According to PET-OMat-S (machine-learned potential), monoclinic Pb6Se3TeS2 (P2) has an E_f of -0.52 eV atom⁻¹.
At the HSE06@PBE level, orthorhombic SrI2 (Pnma) shows a theoretical minimum direct band gap of 4.714 eV.
According to SevenNet-0 (machine-learned potential), orthorhombic ordered Ta0.5Nb0.5O2 (Cmmm) has a lowest zone-centre optic mode frequency (negative when imaginary) of 65.51 cm⁻¹.
According to GW (G0W0@PBE), rock-salt PbTe (Fm-3m) has a theoretical minimum direct band gap of 0.924 eV. As measured, PbTe (Fm-3m) has a smallest direct gap of 0.32 eV (rocksalt, 300 K).